Sc2In6SnC in R-3m by r2SCAN, from the optical spectrum → plasma energy of the free electrons 5.46 eV
Pt3Be4 in I4/mmm, wavelength: 633, thickness: 10 by r2SCAN+rVV10, from the optical spectrum → plasma energy of the free electrons 5.60 eV
ThSbTe in P4/nmm by r2SCAN+D4, from the optical spectrum → plasma energy of the free electrons 4.19 eV
CaPoI in P4/nmm by r2SCAN+rVV10, from the optical spectrum → plasma energy of the free electrons 5.07 eV
ordered YIn0.5Al1.5 in P6_3/mmc by r2SCAN, from the optical spectrum → plasma energy of the free electrons 3.87 eV
MgHgPb in P4mm by r2SCAN, from the optical spectrum → plasma energy of the free electrons 6.51 eV
Li2BC in R3m, wavelength: 633, thickness: 10 by PBE, from the optical spectrum → plasma energy of the free electrons 5.09 eV
YAlGe in Cmcm by r2SCAN, from the optical spectrum → plasma energy of the free electrons 4.20 eV
CsKAu in C2/m by r2SCAN, from the optical spectrum → plasma energy of the free electrons 2.16 eV
Ca3Au5P4 in R-3m by r2SCAN+rVV10, from the optical spectrum → plasma energy of the free electrons 3.07 eV
YAsS in P4/nmm by r2SCAN, from the optical spectrum → plasma energy of the free electrons 5.29 eV
Sr2Mg17 in R-3m by r2SCAN, from the optical spectrum → plasma energy of the free electrons 3.99 eV
Mo2Ga2C in P6_3/mmc by r2SCAN, from the optical spectrum → plasma energy of the free electrons 3.55 eV
Pd6Tl2B in Fm-3m, wavelength: 633, thickness: 10 by PBEsol, from the optical spectrum → plasma energy of the free electrons 4.04 eV
IrI3F2 in C2/m by r2SCAN, from the optical spectrum → plasma energy of the free electrons 3.34 eV
Na2PdCl5 in C2/m, wavelength: 633, thickness: 10 by r2SCAN+rVV10, from the optical spectrum → plasma energy of the free electrons 2.39 eV
1T-LiTiS2 in P-3m1 by r2SCAN, from the optical spectrum → plasma energy of the free electrons 2.31 eV
Sr2CdAl3 in R-3m by r2SCAN, from the optical spectrum → plasma energy of the free electrons 5.41 eV
CsNb9Se18 in P-3m1, wavelength: 555, thickness: 200 by r2SCAN, from the optical spectrum → plasma energy of the free electrons 1.23 eV
KMo3S3 in P63/m by r2SCAN+rVV10, from the optical spectrum → plasma energy of the free electrons 1.87 eV
BaSn2Bi in P4/mmm by r2SCAN, from the optical spectrum → plasma energy of the free electrons 6.39 eV
CaAu5 in F-43m by r2SCAN, from the optical spectrum → plasma energy of the free electrons 4.53 eV
KNa2Li2Bi4 in P4/mmm by r2SCAN+rVV10, from the optical spectrum → plasma energy of the free electrons 6.69 eV
BaPd2P2 in I4/mmm by r2SCAN+rVV10, from the optical spectrum → plasma energy of the free electrons 4.74 eV